With r2SCAN meta-GGA, we obtain for Hf<sub>0.5</sub>Zr<sub>0.5</sub>O<sub>2</sub> in the tetragonal P42/nmc phase with 6.25% titanium substitution on the cation sublattice (clamped to the polar phase's (111) plane at -2% biaxial strain, in its own lowest orientation, one quasi-random Hf15Zr15Ti2O64 cell) (remark: not checked against measurements; the tetragonal cell is distorted, and is tetragonal only on average) a shortest axis of the pseudocubic unit cell of 5.093 Å, an intermediate pseudocubic lattice parameter of 5.115 Å and a longest pseudocubic lattice parameter of 5.276 Å.

With r²SCAN on r²SCAN+rVV10 geometries, we obtain for an F atom (bonded to 3 Rh of the surface) of reacted SF6 (split into F3S (on Rh) and 3 × F (on Rh)) on clean Rh(111) (coverage 1.01 per nm²) (remark: other products may be lower) a ground-state Bader charge of F of -0.63 e, a Bader charge of F with the core hole (hole charge included) of -0.04 e and a gain in QTAIM electron population of the adsorbate due to the core hole (exaggerates the charge transfer) of 0.46.

Calculations on the gas-phase reaction Sb(iPr)Cl2 → SbCl2 + iPr with PBE0-D3(BJ) yield a Sb-L bond length in the reactant (L = leaving ligand, bound through C) of 2.170 Å, a total Mayer-Wiberg bond order to the leaving ligand of 0.89, a relaxed force constant of the bond that breaks of 183 N/m, a q<sub>Bader</sub>(leaving ligand) in the reactant of -0.25 e and a vertical electronic dissociation energy (unrelaxed fragments) of 256 kJ mol⁻¹.

Calculations on an O atom (bonded to 2 In and 1 Ga at 1.85 to 2.20 Å) in amorphous 3:1:2 indium-gallium-zinc oxide (defect-free, quenched sample 3) with r²SCAN with semicore states (remark: such values missed their lab check; a learned potential made the glass) yield a ¹⁷O QCC (C_Q) of 5.05 MHz.

With RPBE//rev-vdW-DF2, we obtain for the reaction cyclo[CH2CHCHCHCHCH]* → C6H6* + H* on Al-terminated RuAl(100) (remark: not checked against measurements) a reaction energy for separately adsorbed reactants and products of -0.12 eV.

With DFT-LDA, we obtain for tetragonal (P42/nmc) HfO2 with Y on 12.5% of the cation sites and compensating vacancies on 3.12% of the O sites, with the dopants filling adjacent cation planes in turn, normal to the polar phase's a axis (stress-free, Hf28Y4O62 cell) (remark: not checked against measurements; the tetragonal cell is distorted, and is tetragonal only on average) an average ion-clamped dielectric constant ε<sub>∞</sub> of 5.04.

Calculations on an O atom (bonded to 2 In and 1 Ga; 3.17 Å from the defect) at interstitial H (charge -1; as a hydroxyl; nearest metals Ga at 2.4 Å, In at 2.5 Å, Ga at 3.0 Å, In at 3.3 Å and Ga at 3.3 Å) in amorphous 1:2:1 indium-gallium-zinc oxide with LAK on r²SCAN geometries (remark: such values missed their lab check; a learned potential made the glass; metals trap two of the electrons, and in HSE06 such forms are almost never as stable as charge +1; includes a lasting rearrangement of the glass) yield a ¹⁷O QCC (C_Q) of 4.63 MHz.

With r²SCAN+rVV10//rev-vdW-DF2, we obtain for HI(a) → H(a) + I(a) on the (0001) face of ruthenium precovered with iodine at 5.9 atoms/nm² (1.02 nm² cell) (remark: not checked against measurements) a reaction energy for separately adsorbed reactants and products of -1.19 eV.

Calculations on the reaction CH2C* → CH2* + C* on Si-terminated TiSi(210) (axes b < c < a) with harmonic transition-state theory on r²SCAN+rVV10//rev-vdW-DF2 (remark: the same calculation in rev-vdW-DF2 missed its lab check on barriers; the surface itself rearranges) yield a log10 k<sub>b</sub> (s⁻¹ per site, unit coverages) at 300 °C of 1.6.

Calculations on slip by 1/3[2-1-10] on (01-11) in MoP (P-6m2) with PBEsol on r²SCAN geometries (remark: not checked against measurements) yield an unstable stacking fault energy γ<sub>usf</sub> with in-plane relaxation also allowed of 2031 mJ/m².

Calculations on the reaction BuSH → SBu* + H* (by S-H scission, opening one of the surface's Si-Ge bonds; BuSH = butanethiol) on Si0.5Ge0.5(100), with OH on each dimer's Si and H on its Ge, on alternate sides of the row (1.22 nm² cell) with r²SCAN+rVV10 (remark: not checked against measurements; one random arrangement of the alloy) yield a reaction energy from the separated reactants to the adsorbed products of -0.82 eV.

Calculations on an O atom (bonded to 1 In and 3 Zn; 3.68 Å from the defect) at an O vacancy (charge +2; the missing O was bonded to 1 In, 1 Ga and 2 Zn; nearest metals Zn at 1.8 Å, In at 2.3 Å, Zn at 2.5 Å, Zn at 3.0 Å and Ga at 3.1 Å) in amorphous 1:1:2 indium-gallium-zinc oxide with r2SCAN meta-GGA (remark: not checked against measurements; a learned potential made the glass; includes a lasting rearrangement of the glass; without the cell's charged background, about 0.2 eV higher per unit of positive charge; with the core hole its sign may differ) yield an initial-state oxygen 1s core-electron binding energy minus its mean value in the film without defects of -0.27 eV and a change in the atom's initial-state O 1s binding energy on introducing the defect of -0.07 eV.

Calculations on a substrate-free layer, 4 nm thick, parallel to the (111) plane of Ir (Fm-3m, #225) (18 atomic layers, 300 K, current along [10-1]) with r2SCAN meta-GGA (remark: not checked against measurements; a lower magnetic state may have been missed) yield a ballistic electrical conductance per unit width with a rigid -0.2 eV shift of the Fermi level of 89.4 G₀/nm, a ballistic electrical conductance per unit width with a rigid -0.1 eV shift of the Fermi level of 89.7 G₀/nm, a ballistic electrical conductance per unit width with a rigid +0.1 eV shift of the Fermi level of 89.0 G₀/nm and a ballistic electrical conductance per unit width with a rigid +0.2 eV shift of the Fermi level of 89.7 G₀/nm.

Calculations on an O atom (bonded to 3 In and 1 Zn; 2.79 Å from the defect) at interstitial H (charge -1; as a hydroxyl; nearest metals In at 2.4 Å, In at 2.6 Å, Zn at 2.6 Å, In at 2.6 Å and In at 3.3 Å) in amorphous 2:1:1 indium-gallium-zinc oxide with r2SCAN meta-GGA (remark: not checked against measurements; a learned potential made the glass; it may ionize in a larger cell; metals trap two of the electrons, and in HSE06 such forms are almost never as stable as charge +1; without the cell's charged background, about 0.2 eV higher per unit of positive charge; with the core hole its sign may differ) yield an initial-state oxygen 1s core-electron binding energy minus its mean value in the film without defects of -0.68 eV and a change in the atom's initial-state O 1s binding energy on introducing the defect of -0.22 eV.

Calculations on Ga substituting for Si at the (001) stacking fault in TiSi<sub>2</sub> (Fddd, #70) (with a shift of 1/4[110], axes b < a < c) with PBEsol on r²SCAN geometries (remark: not checked against measurements) yield a ΔE<sub>seg</sub> (site adjacent to the fault plane, nearest position, negative = segregation favored) of 0.001 eV and a ΔE<sub>seg</sub> (most favorable site near the fault, negative = segregation favored) of -0.023 eV.

Calculations on an O atom (bonded to 1 Al at 1.88 Å and 3 Mo at 2.06 to 2.17 Å; 1.2 Å outside the electrode's outer plane) in a stack of amorphous Al<sub>2</sub>O<sub>3</sub> sandwiched between Mo(110) electrodes with 6.2 additional O atoms/nm² with LAK ΔSCF on r²SCAN geometries (remark: atoms' shifts narrowly missed their lab check; one small model of the interface; the stack has a lower, rebuilt form; the shift's zero is unsure by a few tenths of an eV) yield an E<sub>B</sub> − ⟨E<sub>B</sub>⟩ for O 1s (average taken in amorphous Al<sub>2</sub>O<sub>3</sub>, 3–5.5 Å from the metal) of -1.20 eV.

With r²SCAN on r²SCAN+rVV10 geometries, we obtain for a free-standing (110) film of 3 cation layers cut from rutile (P42/mnm) GeO2 (bare) (remark: not checked against measurements) a specific surface energy (mean of both faces) of 1.27 J m⁻², an energy relative to bulk rutile (P42/mnm) of 474.1 meV per cation and a magnitude of the vacuum potential step across the slab of 0.00 eV.

With r²SCAN on HSE06 geometries, we obtain for a Mn<sub>Si</sub> center in beta-Si<sub>3</sub>N<sub>4</sub> (charge +1, spin 1, about Cs symmetry, nucleus: N with 2 Si at 1.75 to 1.76 Å and 1 Mn at 1.78 Å, 1.78 Å from the atom with the most spin, mean of 2 alike) a ¹⁴N nuclear quadrupole coupling constant of -1.78 MHz and a N↑ − N↓ in the atom's Voronoi cell of 0.061 electrons.

With r²SCAN+rVV10, we obtain for the reaction AlMe3 → AlMe2* + Me* (AlMe3 = trimethylaluminium) at a full inhibitor layer of bis(dimethylamino)dimethylsilane (bound by SiMe2(NMe2)2 → SiC4H12N* + C2H6N*; 1.3 per nm²), less one molecule per cell, on clean W(110) (1.48 nm² cell) (remark: not checked against measurements; from a constrained structure, not a true saddle) a ΔE<sub>TS</sub> (vs. separated reactants) of -2.02 eV and an activation barrier relative to the adsorbed state of 0.18 eV.

With optB88-vdW//rev-vdW-DF2, we obtain for the reaction CH3CH2CH2CH* → CH3CH2CH2C* + H* on Al-terminated γ-TiAl(110) (remark: not checked against measurements) a reaction energy for separately adsorbed reactants and products of -0.41 eV.

With rev-vdW-DF2, we obtain for NH<sub>2</sub>-covered Ni(111) (0.85 nm² cell) (remark: not checked against measurements) an E<sub>f</sub> per adsorbate at 9.4 nm⁻² (average, referenced to NH<sub>3</sub>(g) and H<sub>2</sub>(g)) of -0.24 eV.

Calculations on the reaction Ru(EtCp)2 → C14H17Ru* + H* (by C-H scission, on the surface's metal atoms; Ru(EtCp)2 = bis(ethylcyclopentadienyl)ruthenium) at a full inhibitor layer of (dimethylamino)trimethylsilane (bound by SiMe3(NMe2) + H* → SiC3H9* + C2H7N; 2.5 per nm²), less one molecule per cell, on disordered RuO<sub>2</sub> adlayer on Ru(0001) with surface OH coverage of 3.8 per nm² (model of native RuOx on Ru) (1.57 nm² cell, gas at 10 Pa) with transition-state theory on optB88-vdW//r²SCAN+rVV10 (remark: not checked against measurements; from a constrained structure, not a true saddle; its electronic state is in doubt; one patch of a glass that a learned potential made; other bonds change too; with estimated vibrations) yield a log10 of the reverse rate constant in s⁻¹ at 250 °C of 12.3.

With DFT-LDA, we obtain for Hf<sub>0.5</sub>Zr<sub>0.5</sub>O<sub>2</sub> in the tetragonal P42/nmc phase with 6.25% yttrium and 6.25% tantalum substitution on the cation sublattice (stress-free, one quasi-random Hf14Zr14Y2Ta2O64 cell) (remark: not checked against measurements) a shortest axis of the pseudocubic unit cell of 5.026 Å, an intermediate pseudocubic lattice parameter of 5.041 Å and a longest pseudocubic lattice parameter of 5.104 Å.

With PBE0-D3(BJ)//ωB97X-D3(BJ), we obtain for dissociative electron ionisation of an isolated NbO(NH<sub>2</sub>) molecule into NbO⁺, neutral NH<sub>2</sub> and 2 outgoing electrons (remark: not checked against measurements) a 0 K thermochemical threshold energy of 10.77 eV.